{"compound": "the reaction CH3CH(CH3)OH* → CH3CH(CH2)OH* + H* on Ru(0001) precovered with 2.5 acac per nm²", "system": "1.59 nm² cell, acac: acetylacetonate", "method": "r²SCAN+rVV10//rev-vdW-DF2", "remark": "the same calculation in rev-vdW-DF2 missed its lab check on clean surfaces' barriers; the clean surface's cell may differ in width", "transition-state energy relative to that on the clean surface, both referenced to the gas phase [eV]": 0.46}
{"compound": "Ir(acac)3(ads) → Ir(CH3C(O)CC(CH3)O)(acac)2(ads) + H(ads) on Zn-precovered Ir(111) (15.5 Zn/nm²)", "system": "1.61 nm² cell, acac: acetylacetonate", "method": "RPBE//rev-vdW-DF2", "remark": "the barrier may be too high, as the path starts above the reactants' lowest state; it binds differently on the clean surface", "transition-state energy relative to that on the clean surface, both referenced to the gas phase [eV]": 2.80}